Computed values

Calculations on cubic TaIr7 (Fm-3m, No. 225) with PBEsol yield a formation energy from the elements of -0.30 eV per atom.
With r²SCAN+SOC, we obtain for monoclinic PdAs2 (C2/c, No. 15) (remark: doubtful: it includes the strain energy of another functional's geometry) a formation energy from the elements of -0.34 eV per atom.
With WC, we obtain for tetragonal ordered Sn0.5Ge0.5As (I-42d, No. 122) a formation energy from the elements of 0.13 eV per atom.
With r2SCAN, we obtain for ScZrGe (P4/nmm) a formation energy from the elements of -0.77 eV per atom.
Calculations on tetragonal Ti2ZnGa (I4/mmm, No. 139) with PBEsol yield a formation energy from the elements of -0.40 eV per atom.
With PET-OMAD-S (machine-learned potential), we obtain for Ti3Ga (Pmmn) a formation energy from the elements of -0.34 eV per atom.
Calculations on GeAlGaO4 (Cc) with MACE-MPA-0 (machine-learned potential) yield a formation energy from the elements of -2.18 eV per atom.
With rVV10, we obtain for trigonal Sn3Se2Te4 (P-3m1, No. 164) a formation energy from the elements of -0.16 eV per atom.